First-principles data

DFT-r2SCAN predicts that cubic BN (F-43m) doped with Ge on 3.12% of the N sites (2.7×10²¹ cm⁻³) (neutral dopant in a 3m configuration, repeated periodically, cell clamped at the dopant-free r2SCAN lattice, SO coupling ignored) (remark: not checked against measurements; another form is close in energy, and other methods may prefer it) has a calculated average energy of the lowest minority-spin dopant band in the gap above the VB edge of 2.02 eV, a calculated bottom of the lowest minority-spin impurity band in the gap, above the valence band edge of 1.77 eV, a calculated upper edge of the lowest minority-spin in-gap impurity band above the VBM of 2.30 eV, an occupancy of the lowest minority-spin impurity band in the band gap of 100 %, a localization on Ge of the lowest minority-spin impurity band in the gap of 35 % and a contribution of the neighbors of Ge to the lowest minority-spin impurity band in the gap of 28 %.